DFT results

EuBi2O4Br (space group No. 123), (114) facet, top layer BiO2, then EuBr by r2SCAN -> filled surface states above valence top 0.26 eV, tensile surface stress averaged over directions -0.4 N/m